Calculated properties

- TiZrHfSiO<sub>8</sub> (space group P2), (100) biaxial strain, ε = +1%: LDA electron effective mass 0.95 m_e